HSE06-D3(BJ)//r2SCAN+rVV10 with a ωB97M-V cluster correction predicts that the etch step (*C)2(*CH)CH + H2O(g) → (*C)2CH(OH) + *CH2 (H2O breaking the C-C dimer bond) on (2×1)-reconstructed diamond(100), dimer atoms each terminated by one H (1.01 nm² cell) (remark: r2SCAN+rVV10 missed its lab check on barriers; the saddle may be that of another motion) has an E_act (adsorbed reactants → TS) of 3.97 eV, a ΔE‡ measured from the separated reactants of 3.85 eV, a reverse barrier of 2.17 eV and an overall Ea (max. rise from any state to a later state) of 3.97 eV.

r2SCAN+rVV10 predicts that the etch step (*Si)2(*SiH)SiH + I(g) → (*Si)2(*SiH)Si• + HI(g) (I• taking H) on Si(100)-(2×1):H with one H per dimer atom (1.18 nm² cell) (remark: the gas has taken charge in one state, which semilocal DFT tends to put too low; without the halogen atom's spin-orbit coupling) has a ZPE(adsorbed reactant state) − ZPE(separated reactants) of 0 eV.

r2SCAN ΔSCF on HSE06 geometries predicts that an O atom (bonded to 1 H at 0.97 Å, 1 Zn at 1.96 Å and 1 Hf at 2.18 Å; bonded to the added H; 0.7 Å into the amorphous InGaZn4O7 from the interface) at an O vacancy with added 2 H (charge +4; 2.0 Å into the amorphous InGaZn4O7 from the interface) in a stack of a-HfO₂/a-InGaZn₄O₇ stack (remark: atoms' shifts narrowly missed their lab check; one small model of the interface; includes a wider rearrangement of the stack; the passivant doesn't stay bonded at the defect) has an O 1s core-level shift (CLS) referenced to the same atom in the defect-free cell of 2.34 eV.

RPBE on r2SCAN geometries gives Snᵢ migration in cubic HfN (Fm3̄m) (remark: not checked against measurements) a barrier to long-range 3D migration of 2.94 eV, a dissolution energy of Sn at the rate-limiting saddle point (reference: bulk tin) of 15.41 eV, a ΔE (true interstitial − most stable form, on a host atom's site) of 2.69 eV and an interstitial migration energy Em along a path that never takes a substitutional site of 0.39 eV.

RPBE on rescaled PBEsol geometries predicts that the A step, running along a close-packed direction and exposing a square microfacet, on N-terminated (111) terraces of cubic TiN (Fm3̄m) (unreconstructed, one layer high) (remark: not checked against measurements; a single point with large forces left, so relaxing it would change the energy; the unreconstructed terrace may be unstable against steps; fitted to a few narrow terraces) has a step-step repulsion strength A (energy per length A/w² at step spacing w) of 1766 meV Å.

HSE06 on r2SCAN+rVV10 geometries predicts that Al:Hf₀.₇₅Zr₀.₂₅O₂ in the antipolar Pbca phase, 6.25 cation% Al, with compensating V_O on 1.56% of O sites (stress-free, one quasi-random Hf23Zr7Al2O63 cell) (remark: not checked against measurements) has a top of the occupied states relative to that of the polar Pca2_1 phase, anion-aligned of 0.02 eV and a CBO with respect to the polar Pca21 phase, aligned at the anions of 0.13 eV.

optB88-vdW//rev-vdW-DF2 predicts that Ni(CO) on Si-precovered (15.3 nm⁻²) Ni-terminated δ-Ni₂Si(100), b<a<c (1.05 nm² cell) (remark: the same calculation in rev-vdW-DF2 missed its lab check on clean surfaces) has a formation energy taking Ni(s), CH₄(g), H₂O(g) and H₂(g) as the reference states of 0.85 eV and a shift in adsorption energy vs. the clean surface (positive if weaker) of 0.02 eV.

r2SCAN meta-GGA predicts that a Zn atom (with a share of the trapped electrons; neighbours O at 1.89, 1.98 and 2.27 Å; nearest metal Ga at 2.33 Å; 1.76 Å from the defect) at an O vacancy with one H 3.9 Å away (charge -1; as H on metal; the missing O was bonded to 2 In and 1 Zn; the metals nearest to the vacant site are Ga at 1.1 Å, Zn at 1.8 Å, Zn at 2.0 Å, In at 3.3 Å and Zn at 3.4 Å) in amorphous InGaZnO_x (In/Ga/Zn molar ratio 3/1/1) (remark: a learned potential made the glass; it may ionize in a larger cell; metals trap two of the electrons, and in HSE06 such forms are almost never as stable as charge +1) has an additional s electron count in the atom's sphere compared with its defect-free value of 0.14.

optB86b-vdW on r2SCAN geometries predicts that vacancy-mediated bismuth diffusion in tetragonal Al₃Ru₂ (I4/mmm) (on Al's site, paired with a vacancy of Al) (remark: not checked against measurements) has a vacancy–solute binding energy, positive for attraction of 0.85 eV.

ωB97M-V//ωB97X-D3(BJ) predicts that the gas-phase ion-pair formation e⁻ + Nb(O)HEt2 → Nb(O)Et2⁺ + H⁻ + e⁻ (remark: not checked against measurements) has a thermochemical threshold at 0 K of 8.68 eV.

LDA on r2SCAN+rVV10 geometries predicts that a freestanding (1̄11)-oriented monoclinic ZrO₂ (P21/c) thin film with a thickness of 6 cation layers (with 2 H2O taken up on each face, doped with 2 Y for Zr and 1 O vacancy per 44 Å² cell, dopants in the second cation layer) (remark: not checked against measurements) has a doping reaction energy (reactant: bixbyite Y₂O₃, by-product: monoclinic ZrO₂) of 0.372 eV per Y.

RPBE gives AuSn (P63/mmc) (NiAs-type structure, in shear on (0001) along [1-100], other stresses relaxed) (remark: not checked against measurements) an engineering shear strain γm corresponding to the stress maximum of 13.1 %.

HSE06 hybrid DFT predicts that a Crᵢ center in cubic AlGa₃P₄ (P4̄3m) (an ordered alloy, with the pure elements as reservoirs) (remark: a lower state may be missing; a hybrid suits this metal reservoir poorly; not checked against measurements) has a formation energy ΔEf with the Fermi level at the center of the bandgap of 1.60 eV, a favoured charge state with the Fermi energy at the middle of the band gap of 1 e, a defect formation energy at the valence band maximum (q = +2) of 0.34 eV, a defect formation energy at the valence band maximum (q = +1) of 0.46 eV and a defect formation energy at the valence band maximum (q = 0) of 2.66 eV.

B2GP-PLYP-D3(BJ)//ωB97X-D3(BJ) gives the gas-phase dissociative electron attachment e⁻ + Co(C2Me2)(CO)2(NO) → Co(C2Me2)(CO)2⁻ + NO (C2Me2: 2-butyne) (remark: not checked against measurements; the double hybrid and the other functionals disagree) a thermochemical threshold at 0 K of -3.10 eV.

rev-vdW-DF2 predicts that a subsurface S interstitial in Ti₅Si₃(0001) (Si/Ti termination) (2.1 S atoms/nm², most stable site 2.15 to 4.3 Å deep) has a S z-coordinate relative to the top atoms of the clean slab (positive towards vacuum) of -3.81 Å, a nearest S–Ti separation of 2.35 Å and a q_Bader(S) of -1.41 e.

r2SCAN with semicore states gives a Zn atom (bonded to 4 O at 1.96 to 2.06 Å) in amorphous Ga-Zn-O with Ga:Zn = 1:5 (defect-free, quenched sample 3) (remark: such values missed their lab check; a learned potential made the glass) a nuclear quadrupole coupling constant C_Q of ⁶⁷Zn of -20.6 MHz.

r2SCAN meta-GGA gives a C dangling bond (backed by three C, a C on a Si site of the top layer) with added SH near the interface of SiO2 on the polar faces of 4H-SiC (model 4) (1.1 Å into the 4H-SiC from interface 1, the Si face, (0001), of 4H-SiC against SiO2) (remark: one site in one model; the site was built around H, so may be tight; a lower structure may be missing; its depth differs with its charge; not checked against measurements) a passivation reaction energy (negative if exothermic) exchanging atoms with orthorhombic S8 and H2 molecules (Fermi level at mid-gap of 4H-SiC) of -0.43 eV and a passivation ΔE (exothermic negative) for reaction with H₂S giving off 1/2 H₂, Fermi level at gap center of 4H-SiC of -0.15 eV.

HSE06 ΔSCF on r2SCAN geometries predicts that Al on Zn's site next to a vacancy of Zn in zinc-blende ZnS (F-43m) (charge -1, atom: Al with 4 S at 2.21 to 2.30 Å, part of the defect) (remark: such values missed their lab check, which had only other elements) has an Al 2p core-level binding energy shift relative to substitutional Al on the Zn site in charge state +1 of -0.94 eV.

r2SCAN+rVV10 predicts that an MFM capacitor at V = 0 (film: Pca21 Hf₀.₅Zr₀.₅O₂ (001), both electrodes: TiN (111) with Ti termination) (8 cation planes thick, ordered alloy, rock-salt TiN strained to fit the film, abrupt single-domain model, polarization counted from cubic fluorite, with V in place of all the outermost cations and 1/2 O added for each outermost cation at its top interface, polarized toward the top interface, planes counted from the interface that the polarization points away from) (remark: not checked against measurements) has a PDOS of cation plane 1 at the Fermi level of 0.18 per eV per cation, a PDOS of cation plane 2 at the Fermi level of 0.0078 per eV per cation, a PDOS of cation plane 3 at the Fermi level of 0.00078 per eV per cation, a PDOS of cation plane 4 at the Fermi level of 8.2e-05 per eV per cation, a PDOS of cation plane 5 at the Fermi level of 0.00017 per eV per cation and a PDOS of cation plane 6 at the Fermi level of 0.0027 per eV per cation.

r2SCAN ΔSCF on r2SCAN+rVV10 geometries predicts that an N atom (bonded to 3 H, and to Si of the surface) of intact adsorbed NH3 on bare Si0.5Ge0.5(100), with buckled dimers (p(2×2)) (coverage 0.82 per nm²) (remark: not checked against measurements; one random arrangement of the alloy) has a XPS chemical shift of N 1s vs. N bonded to 3 H in NH₃(g) of 1.23 eV, a N 1s binding-energy shift excluding final-state relaxation, relative to N coordinated to 3 H in gaseous NH₃ of 4.19 eV and an electronic relaxation part of the nitrogen 1s XPS shift, referenced to N attached to 3 H in NH₃ vapour of -2.96 eV.

r2SCAN+rVV10 predicts that a lone Zr ad-atom directly on MgO(100), with no layer in between (remark: this method missed its lab check on metal adatoms; functionals disagree on its spin) has an Eb of the adatom relative to the free atom (negative = bound) of -1.865 eV.

transition-state theory on r2SCAN+rVV10 predicts that one He atom in a-MgSiO₃ (at one cell's bottleneck, in a ring of 3 Mg, 3 Si and 6 O atoms, centred 1.73 Å from the nearest atom of the undisturbed glass, closest contact He to Mg 1.93 Å) (remark: not checked against measurements; a learned potential made the glass; uncertain by an order of magnitude or more; a real film may be far more permeable) has a log10 permeability coefficient (mol m⁻¹ s⁻¹ Pa⁻¹) for that cell at 25 °C, dilute gas of -33.2, a log10 permeability coefficient (mol m⁻¹ s⁻¹ Pa⁻¹) for that cell at 200 °C, dilute gas of -26.0, a log10 permeability coefficient (mol m⁻¹ s⁻¹ Pa⁻¹) for that cell at 400 °C, dilute gas of -22.3 and a log10 permeability coefficient (mol m⁻¹ s⁻¹ Pa⁻¹) for that cell at 900 °C, dilute gas of -18.5.

DFT (PBEsol) predicts that Ta substituting for Al at the Σ5 (310)[001] symmetric tilt grain boundary in θ-CuAl2 (1.1 solute atoms per nm²) (remark: not checked against measurements; may include another fault beside the boundary) has a segregation energy relative to the equivalent site in bulk CuAl₂ (negative if bound), most stable site of -0.34 eV.

HSE06 hybrid DFT gives a Co_Si center in 3C-SiC (F4̄3m) (3C polytype, charge -1, spin 2, about D2d symmetry, nucleus: Co with 4 C at 1.99 Å, part of the defect and with the most spin) (remark: transition-metal guests' couplings missed their lab check; the orbital term is left out, and may be large) a ⁵⁹Co principal hyperfine coupling constant (smallest in magnitude) of -10.0 MHz, a cobalt-59 hyperfine coupling tensor eigenvalue with the second-largest absolute value of -133 MHz, a largest-magnitude principal value of the ⁵⁹Co hyperfine tensor of -133 MHz and a ⁵⁹Co isotropic HFC constant (core-electron contribution) of -165 MHz.